First-principles data

Compound; Theory; Remark; Result
the gas-phase ligand exchange Ta(CH3)3Cl2 + Si2H6 → TaH(CH3)3Cl + SiH3SiH2Cl; transition-state theory with Eckart tunneling on PW6B95-D3(BJ)//ωB97X-D3(BJ); not checked against measurements; "log10 of the bimolecular rate constant in cm³/(molecule·s) at 100 °C (high-pressure limit) -29.2; log10 of the bimolecular rate constant in cm³/(molecule·s) at 200 °C (high-pressure limit) -26.0; log10 of the bimolecular rate constant in cm³/(molecule·s) at 300 °C (high-pressure limit) -24.0; log10 of the bimolecular rate constant in cm³/(molecule·s) at 400 °C (high-pressure limit) -22.5"
gas-phase negative ion formation via e⁻ + GeOI2 → GeI2⁻ + O; r2SCAN-D4//ωB97X-D3(BJ); not checked against measurements; thermodynamic energy threshold E_thr at 0 K 1.74 eV